Computed values

G₀W₀@r2SCAN predicts that Bi2Se2S (No. 62) has a calculated G0W0 band gap of 1.56 eV.
G₀W₀@r2SCAN gives Sr6CdSn(BO3)6 (R-3) a calculated G0W0 band gap of 6.62 eV.
G₀W₀@r2SCAN gives Ga4K2O7 (No. 14) a calculated G0W0 band gap of 5.38 eV.
G₀W₀@r2SCAN gives double perovskite TaLa2NaO6 a calculated G0W0 band gap of 6.59 eV.
G₀W₀@r2SCAN gives KClO4 (Pnma) a calculated G0W0 band gap of 10.28 eV. In the lab, KClO4 (Pnma) shows a band gap of 6.0 eV (approximate value).
G₀W₀@r2SCAN gives CdSmCsSe3 (No. 63) (remark: 4f levels left out) a calculated G0W0 band gap of 3.63 eV. Experimentally, it has a band gap of 2.47 eV (single crystal, (010) face).
G₀W₀@r2SCAN gives SrAs2O6 (No. 162) a calculated G0W0 band gap of 6.63 eV.
G₀W₀@r2SCAN predicts that BaTa2O6 (P-31m) has a calculated G0W0 band gap of 6.65 eV. In the lab, BaTa2O6 (orthorhombic) shows a band gap of 4.1 eV.
G₀W₀@r2SCAN gives Sn2SiS6 (Ibam) a calculated G0W0 band gap of 3.21 eV.
G₀W₀@r2SCAN gives Pb3B2O6 (No. 12) a calculated G0W0 band gap of 4.36 eV.
G₀W₀@r2SCAN gives Be2MgSe3 (No. 9) a calculated G0W0 band gap of 4.39 eV.
G₀W₀@r2SCAN predicts that TiCa2O4 (No. 55) (atoms: as cut) has a calculated G0W0 band gap of 4.87 eV.